DFT results

PBEsol gives the (0 0 1) surface plane of monoclinic Pt2Cu5 (C2/c, monoclinic) (6.8 Å film) a γ_surf of 2.20 J m-2.